We ran PBEsol0 on cubic BaSrTiSnO₆ (space group F4̄3m) (remark: doubtful: it includes the strain energy of another functional's geometry) and found that its energy of mixing from Ba2TiSnO6 and Sr2TiSnO6 in the Fm-3m structure is 4.673 meV/atom.